Calculated properties

At the PBEsol level, Sn2Au2LaBa (space group P-3m1, #164) shows a mean density of states in a window of roughly ±0.2 eV centred on EF of 0.423 states/eV per atom, a Voigt–Reuss–Hill shear modulus of 29.24 GPa, a Hill-averaged Young's modulus of 74.71 GPa, an elastic constant C11 of 126.8 GPa, an elastic constant C12 of 37.79 GPa and an elastic constant C13 of 38.71 GPa.
At the sX-LDA level, WC-type MoC ((10-10)-plane biaxial strain: +2%) shows a mean density of states in a window of roughly ±0.2 eV centred on EF of 0.180 states/eV per atom and an avg. Fermi velocity vF of 6.083 10⁵ m/s.
According to r²SCAN+D3(BJ)-ATM, Au3SF2 (space group Immm, #71) (uniaxial ε_[100] = +2.4%, ε⊥ = 0) has a mean density of states in a window of roughly ±0.2 eV centred on EF of 0.223 states/eV per atom, an E_strain of 3.419 meV atom⁻¹ and a σ (uniaxial, tension positive) of 2.725 GPa.
According to PBEsol, Pd2Pt (space group P-3m1, #164) ((0001)-plane biaxial strain: +3%) has a mean density of states in a window of roughly ±0.2 eV centred on EF of 1.878 states/eV per atom, an avg. Fermi velocity vF of 3.118 10⁵ m/s, an E_strain of 25.79 meV atom⁻¹ and a mean in-plane normal stress in the tension-positive convention of 8.966 GPa.
According to AM05, SnCuTi2 (space group P4/mmm, #123) has a mean density of states in a window of roughly ±0.2 eV centred on EF of 1.044 states/eV per atom and an avg. Fermi velocity vF of 2.887 10⁵ m/s.
According to rVV10, In2Pt (space group Fm-3m, #225) has a mean density of states in a window of roughly ±0.2 eV centred on EF of 0.419 states/eV per atom and an avg. Fermi velocity vF of 10.39 10⁵ m/s.
According to r²SCAN, Al2PbMn (space group I4/mmm, #139) (in the unit cell of MnGaAl2) has a mean density of states in a window of roughly ±0.2 eV centred on EF of 0.257 states/eV per atom, an avg. Fermi velocity vF of 7.987 10⁵ m/s, a spin polarization ratio near the Fermi energy of 34.41 % and a highest spin magnetic moment among all atomic sites of 2.940 μ_B.
At the HSE06 level, GaHfCo2 (space group P4/mmm, #123) ((001)-plane biaxial strain: +3%) shows a mean density of states in a window of roughly ±0.2 eV centred on EF of 0.211 states/eV per atom, a spin polarization ratio near the Fermi energy of 65.01 %, a highest spin magnetic moment among all atomic sites of 1.074 μ_B and a mean in-plane normal stress in the tension-positive convention of -5.315 GPa.
At the LDA level, Tl3BiTe4 (space group I4/mmm) shows a mean density of states in a window of roughly ±0.2 eV centred on EF of 0.515 states/eV per atom.
At the PBEsol level, MoW2TaAs4 (space group Amm2, #38) (in the unit cell of TaW2MoP4) shows a mean density of states in a window of roughly ±0.2 eV centred on EF of 0.371 states/eV per atom.
At the PBEsol+D3 level, ZnAu2LaSi (space group I-4m2, #119) shows a mean density of states in a window of roughly ±0.2 eV centred on EF of 0.407 states/eV per atom.
At the r²SCAN+rVV10 level, Ni4PdCo (space group Cmmm, #65) ((001)-plane biaxial strain: +1.5%) shows a mean density of states in a window of roughly ±0.2 eV centred on EF of 1.052 states/eV per atom, a spin polarization ratio near the Fermi energy of -71.15 % and a highest spin magnetic moment among all atomic sites of 2.116 μ_B.
At the optB88-vdW level, ZrY2N2 (space group R-3m, #166) shows a mean density of states in a window of roughly ±0.2 eV centred on EF of 0.446 states/eV per atom.
According to PBEsol, Co2RuAl3 (space group P4/mmm) has a mean density of states in a window of roughly ±0.2 eV centred on EF of 0.454 states/eV per atom.
According to r²SCAN, TiCo2Si (space group Fm-3m) has a mean density of states in a window of roughly ±0.2 eV centred on EF of 0.215 states/eV per atom, an avg. Fermi velocity vF of 4.241 10⁵ m/s, a spin polarization ratio near the Fermi energy of 100 % and a highest spin magnetic moment among all atomic sites of 1.163 μ_B.
According to OFR2, Pt2PdCoN (space group P4/mmm, #123) has a mean density of states in a window of roughly ±0.2 eV centred on EF of 1.243 states/eV per atom, a spin polarization ratio near the Fermi energy of -41.71 % and a highest spin magnetic moment among all atomic sites of 1.507 μ_B.
At the r²SCAN level, AlGaCuZr (space group Pmmm, #47) shows a mean density of states in a window of roughly ±0.2 eV centred on EF of 0.343 states/eV per atom, an avg. Fermi velocity vF of 6.112 10⁵ m/s, a Voigt–Reuss–Hill shear modulus of 76.21 GPa, a Hill-averaged Young's modulus of 188.9 GPa, a polycrystalline Poisson's ratio ν (Hill average) of 0.239 and a longitudinal wave velocity of the polycrystalline aggregate of 5.852 km/s.
According to HSE03+SOC, CuSc2Mg (space group P4/mmm, #123) has a mean density of states in a window of roughly ±0.2 eV centred on EF of 0.512 states/eV per atom and an avg. Fermi velocity vF of 4.663 10⁵ m/s.
According to GAM, Hf3TiB4 (space group Pmm2, #25) has a mean density of states in a window of roughly ±0.2 eV centred on EF of 0.531 states/eV per atom.
According to r²SCAN+D3(BJ)-ATM, InZr4N2S (space group P-6m2, #187) has a mean density of states in a window of roughly ±0.2 eV centred on EF of 0.373 states/eV per atom.
According to PBEsol, Al2CuTi (space group Imm2, #44) (in the unit cell of CoCuAl2) has a mean density of states in a window of roughly ±0.2 eV centred on EF of 0.796 states/eV per atom, an avg. Fermi velocity vF of 3.532 10⁵ m/s, a directionally averaged bare plasma frequency of 5.055 eV and a product of resistivity and electron mean free path, averaged over directions of 7.744 10⁻¹⁶ Ω m².
At the HSEsol level, Ca2YS3 (space group P-3m1) shows a mean density of states in a window of roughly ±0.2 eV centred on EF of 0.199 states/eV per atom.
At the LDA level, Fe3SnGe2 (space group P6/mmm, #191) (-0.5% [11-20] uniaxial strain) shows a mean density of states in a window of roughly ±0.2 eV centred on EF of 1.152 states/eV per atom, a spin polarization ratio near the Fermi energy of -58.79 % and a highest spin magnetic moment among all atomic sites of 1.276 μ_B.
According to MS-B86bl, AlNb (space group P63/mmc, #194) has a mean density of states in a window of roughly ±0.2 eV centred on EF of 0.628 states/eV per atom and an avg. Fermi velocity vF of 5.014 10⁵ m/s.
At the r²SCAN level, Zn3Pt2Sr (space group P6/mmm, #191) (sheared by +3.38% between the [11-20] and [1-100] axes) shows a mean density of states in a window of roughly ±0.2 eV centred on EF of 0.333 states/eV per atom, an E_strain of 2.745 meV atom⁻¹ and a shear stress of 1.387 GPa.
At the r²SCAN level, Ag2ScYGe2 (space group P3m1, #156) shows a mean density of states in a window of roughly ±0.2 eV centred on EF of 0.157 states/eV per atom.
At the PBEsol level, InAgNa2Se2 (space group P-6m2, #187) shows a mean density of states in a window of roughly ±0.2 eV centred on EF of 0.146 states/eV per atom, a Voigt–Reuss–Hill shear modulus of 8.21 GPa, a Hill-averaged Young's modulus of 22.81 GPa, an elastic constant C11 of 63.37 GPa, an elastic constant C12 of 55.23 GPa and an elastic constant C13 of 23.06 GPa.
At the HSE06 level, CuZrGe (space group P63/mmc, #194) shows a mean density of states in a window of roughly ±0.2 eV centred on EF of 0.297 states/eV per atom, a Voigt–Reuss–Hill shear modulus of 80.85 GPa, a Hill-averaged Young's modulus of 203.3 GPa, an elastic constant C11 of 267.5 GPa, an elastic constant C12 of 74.02 GPa and an elastic constant C13 of 106.4 GPa.
At the LDA level, Cd2RhMg3 (space group P4/mmm, #123) shows a mean density of states in a window of roughly ±0.2 eV centred on EF of 0.298 states/eV per atom.
According to HSE06, Mn3Ir3CrV (space group P-6m2, #187) (+2% [11-20] uniaxial strain) (remark: doubtful: the cells may differ in a second way, such as a distortion that only some of them made, so their differences needn't come from the stated change) has a mean density of states in a window of roughly ±0.2 eV centred on EF of 0.541 states/eV per atom, an E_strain of -26.37 meV atom⁻¹ and a σ (uniaxial, tension positive) of -3.945 GPa.
According to PBEsol, Mo3V4Ta (space group P4/mmm, #123) has a mean density of states in a window of roughly ±0.2 eV centred on EF of 1.037 states/eV per atom.
According to rVV10, Mo3Ta3Sb2 (space group R32, #155) has a mean density of states in a window of roughly ±0.2 eV centred on EF of 0.566 states/eV per atom.